gas-phase reaction Ir(CO)3(NO) → Ir(CO)3 + NO
functional: a collision-limit estimate on ωB97M(2)//PBE0-D3(BJ)
remark: not checked against measurements
upper limit of log10 k∞ (k∞ in s⁻¹) at 200 °C: -3.2
upper limit of log10 k∞ (k∞ in s⁻¹) at 300 °C: 0.7
upper limit of log10 k∞ (k∞ in s⁻¹) at 400 °C: 3.5

gas-phase reaction [Y(OMe)3]2 → 2 Y(OMe)3
functional: a collision-limit estimate on CCSD(T)//PBE0-D3(BJ)
remark: not checked against measurements
upper limit of log10 k∞ (k∞ in s⁻¹) at 200 °C: -7.9
upper limit of log10 k∞ (k∞ in s⁻¹) at 300 °C: -2.8
upper limit of log10 k∞ (k∞ in s⁻¹) at 400 °C: 0.8

gas-phase reaction HfCl3(OH) → HfCl3 + OH
functional: a collision-limit estimate on CCSD(T)//PBE0-D3(BJ)
remark: not checked against measurements
upper limit of log10 k∞ (k∞ in s⁻¹) at 200 °C: -44.6
upper limit of log10 k∞ (k∞ in s⁻¹) at 300 °C: -33.9
upper limit of log10 k∞ (k∞ in s⁻¹) at 400 °C: -26.4

the gas-phase reaction AlBr3(C2H4) → AlBr3 + C2H4
functional: a collision-limit estimate on ωB97M(2)//PBE0-D3(BJ)
remark: not checked against measurements; at the collision or kT/h limit
upper limit of log10 k∞ (k∞ in s⁻¹) at 400 °C: 13.1

the gas-phase reaction SnH3(NEt2) → SnH3 + NEt2
functional: a collision-limit estimate on ωB97M(2)//PBE0-D3(BJ)
remark: not checked against measurements
upper limit of log10 k∞ (k∞ in s⁻¹) at 200 °C: -9.6
upper limit of log10 k∞ (k∞ in s⁻¹) at 300 °C: -4.7
upper limit of log10 k∞ (k∞ in s⁻¹) at 400 °C: -1.3

gas-phase reaction BiBr3 → BiBr2 + Br
functional: a collision-limit estimate on CCSD(T)//PBE0-D3(BJ)
remark: not checked against measurements
upper limit of log10 k∞ (k∞ in s⁻¹) at 200 °C: -9.6
upper limit of log10 k∞ (k∞ in s⁻¹) at 300 °C: -4.9
upper limit of log10 k∞ (k∞ in s⁻¹) at 400 °C: -1.7

gas-phase reaction PCl3 → PCl2 + Cl
functional: a collision-limit estimate on ωB97M(2)//PBE0-D3(BJ)
remark: not checked against measurements
upper limit of log10 k∞ (k∞ in s⁻¹) at 200 °C: -18.0
upper limit of log10 k∞ (k∞ in s⁻¹) at 300 °C: -11.9
upper limit of log10 k∞ (k∞ in s⁻¹) at 400 °C: -7.6

gas-phase reaction SbMe2(OiPr) → SbMe2 + OiPr
functional: a collision-limit estimate on r²SCAN-D4//PBE0-D3(BJ)
remark: not checked against measurements
upper limit of log10 k∞ (k∞ in s⁻¹) at 200 °C: -11.7
upper limit of log10 k∞ (k∞ in s⁻¹) at 300 °C: -6.3
upper limit of log10 k∞ (k∞ in s⁻¹) at 400 °C: -2.5

the gas-phase reaction ZnCl2(OH2) → ZnCl2 + H2O
functional: a collision-limit estimate on PBE0-D3(BJ)
remark: not checked against measurements
upper limit of log10 k∞ (k∞ in s⁻¹) at 200 °C: 9.7
upper limit of log10 k∞ (k∞ in s⁻¹) at 300 °C: 10.6
upper limit of log10 k∞ (k∞ in s⁻¹) at 400 °C: 11.3

gas-phase reaction ReO3(OH) → ReO3 + OH
functional: a collision-limit estimate on r²SCAN-D4//PBE0-D3(BJ)
remark: not checked against measurements
upper limit of log10 k∞ (k∞ in s⁻¹) at 200 °C: -31.9
upper limit of log10 k∞ (k∞ in s⁻¹) at 300 °C: -23.2
upper limit of log10 k∞ (k∞ in s⁻¹) at 400 °C: -17.2

gas-phase reaction Ta(CF3)F4 → Ta(CF3)F3 + F
functional: a collision-limit estimate on CCSD(T)//PBE0-D3(BJ)
remark: not checked against measurements
upper limit of log10 k∞ (k∞ in s⁻¹) at 200 °C: -46.4
upper limit of log10 k∞ (k∞ in s⁻¹) at 300 °C: -35.2
upper limit of log10 k∞ (k∞ in s⁻¹) at 400 °C: -27.4

gas-phase reaction WCl3(NH2)3 → WCl3(NH2)2 + NH2
functional: a collision-limit estimate on ωB97M-V//PBE0-D3(BJ)
remark: not checked against measurements
upper limit of log10 k∞ (k∞ in s⁻¹) at 200 °C: -2.5
upper limit of log10 k∞ (k∞ in s⁻¹) at 300 °C: 1.3
upper limit of log10 k∞ (k∞ in s⁻¹) at 400 °C: 3.9